DFT results

α-Al2O3 (R-3c), interstitial W, charge +2, spin 1, about S6 symmetry, nucleus: O with 4 Al at 1.86 to 2.00 Å, 3.3 Å from the atom with the most spin, mean of 6 alike
functional: PBEsol on HSE06 geometries
a$_{iso}$(¹⁷O): 0.29 MHz
electron–nuclear dipolar coupling constant T for ¹⁷O (A∥ = A$_{iso}$ + 2T): -0.21 MHz
¹⁷O C$_{Q}$: 2.18 MHz
N↑ − N↓ in the atom's Voronoi cell: 0.003 electrons

monoclinic ZrO$_{2}$, Fe$_{Zr}$, charge -2, spin 2, about C1 symmetry, nucleus: O with 2 Zr at 1.99 to 2.07 Å and 1 Fe at 2.11 Å, 2.11 Å from the atom with the most spin
functional: DD-PBE0 on HSE06 geometries
a$_{iso}$(¹⁷O): -9.76 MHz
electron–nuclear dipolar coupling constant T for ¹⁷O (A∥ = A$_{iso}$ + 2T): -1.45 MHz
¹⁷O C$_{Q}$: -1.03 MHz
N↑ − N↓ in the atom's Voronoi cell: 0.037 electrons

HfSiO$_{4}$ (I4$_{1}$/amd), B$_{Si}$–Ti$_{Hf}$, charge 0, spin 1/2, about Cs symmetry, nucleus: O with 1 Si at 1.64 Å, 1 Ti at 2.02 Å and 1 Hf at 2.31 Å, 2.84 Å from the atom with the most spin, mean of 2 alike
functional: r2SCAN on HSE06 geometries
remark: a lower, rearranged state exists; in a test radical the isotropic part was over 25% off the all-electron value
a$_{iso}$(¹⁷O): -4.69 MHz
electron–nuclear dipolar coupling constant T for ¹⁷O (A∥ = A$_{iso}$ + 2T): -3.70 MHz

monoclinic HfO$_{2}$, La$_{Hf}$–Ta$_{Hf}$, charge +1, spin 1/2, about C1 symmetry, nucleus: O with 1 O at 2.09 Å and 4 Hf at 2.21 to 2.49 Å, 2.09 Å from the atom with the most spin
functional: r2SCAN on HSE06 geometries
remark: in a test radical the isotropic part was over 25% off the all-electron value
a$_{iso}$(¹⁷O): -94.4 MHz
electron–nuclear dipolar coupling constant T for ¹⁷O (A∥ = A$_{iso}$ + 2T): -72.0 MHz